(10-10) hexagonal Sc3RhAl3Si2 surface (P-62m), 11.4 Å film
functional: HSE06
density of states within about 0.2 eV of the Fermi level: 0.309 states/eV per atom

AgOF, (010) film, about 10 Å thick (on the ordered crystal's own axes)
functional: HSE06
remark: doubtful: this k-mesh is coarse for a metal
ionization energy: 6.4 eV

(110) tetragonal Sc4TiIr5 surface (P4/mmm), 6.5 Å film
functional: r2SCAN
mean distance to the nearest neighbour: 2.686 Å
distance between the film's outermost nuclei: 4.732 Å
shortest distance between two atoms: 2.530 Å

W2Cr2CN3 (P-6m2), neutral C interstitial, 32-atom cell, from the pure elements
functional: TM
remark: doubtful: it includes the strain energy of another functional's geometry
formation energy: 3.3 eV

Pd2In3 (P-3m1)
functional: r2SCAN-L
density of states within about 0.4 eV of the Fermi level: 0.288 states/eV per atom

(110) tetragonal IrCoPtAl surface (P4mm), 5.9 Å film
functional: PBEsol
work function: 5.0 eV

rhombohedral NiGaSi2O6 (R3)
functional: PBEsol
density of states within about 0.4 eV of the Fermi level: 0.298 states/eV per atom
spin polarisation near the Fermi level: -88.51 %
largest spin moment on one atom: 1.040 μB

monoclinic GaAl3N3P (Pm)
functional: HSE06
calculated band gap: 0.9 eV

monoclinic ordered In0.2Al0.8As0.2P0.2Sb0.6 (Cm)
functional: vdW-DF3-opt1
remark: doubtful: it includes the strain energy of another functional's geometry
formation energy: -0.3 eV/atom

orthorhombic Rh3Pb (Fmmm)
functional: r2SCAN
bulk modulus: 204 GPa

Lu2ZrO5 (Cmcm)
functional: r2SCAN+D3(BJ)
formation energy: -3.8 eV/atom

CsRbTl2I4 (P2/m), Hg substituting for Tl (site 1 of 2), 1 in 8
functional: BEEF-vdW
remark: doubtful: it includes the strain energy of another functional's geometry
substitution energy: 1.9 eV

(100) tetragonal BaMg2AgSi surface (I4mm), 9.1 Å film
functional: LDA
work function: 3.3 eV

(10-10) ZrNiAl-type LaPdSn surface, 13.1 Å film
functional: HISS
calculated band gap: 0.0 eV

tetragonal Ca6ZnAl (I4/mmm)
functional: PET-OMat-S (machine-learned potential)
shear modulus (Hill average): 15.17 GPa
Young's modulus (Hill average): 36.93 GPa
elastic constant C11: 42.86 GPa
elastic constant C12: 9.74 GPa
elastic constant C13: 15.55 GPa
elastic constant C33: 29.55 GPa

(101) tetragonal Rh5AgIn4 surface (P4/mmm), 9.4 Å film
functional: PBEsol
surface energy: 2.0 J/m2

triclinic KAsS3 (P1), chlorine incorporated on the sulfur sublattice (Cl_{S}) (2-fold site), 1 in 18
functional: r2SCAN
net spin moment of the cell: 1 μB
largest spin moment on one atom: 0.315 μB

orthorhombic Ba3Ag8 (Immm)
functional: r2SCAN+SOC
remark: doubtful: it includes the strain energy of another functional's geometry
formation energy: -0.2 eV/atom

hexagonal ZnMoN2 (P63/mmc)
functional: MACE-MPA-0 (machine-learned potential)
remark: without LO-TO splitting
highest zone-center phonon frequency: 583 cm-1

(100) orthorhombic TiBi2 surface (Fddd), 7.2 Å film
functional: HSE06
remark: doubtful: it includes the strain energy of another functional's geometry
surface energy: 0.8 J/m2

Au8Al (I4/mmm), (101) surface, 3.6 Å film
functional: HSEsol
remark: doubtful
work function: 5.2 eV

monoclinic CdNb2O6 (C2/m)
functional: r2SCAN
bulk modulus: 116 GPa

(100) tetragonal ScNi2P2 surface (I4/mmm), 3.7 Å film
functional: r2SCAN
density of states within about 0.2 eV of the Fermi level: 0.778 states/eV per atom

tetragonal ordered ScSbSe0.5S0.5 (P4mm)
functional: r2SCAN
density: 5.469 g/cm³
mean distance to the nearest neighbour: 2.709 Å
mean distance from S to its 5 nearest neighbours: 2.854 Å
mean distance from Se to its 5 nearest neighbours: 2.856 Å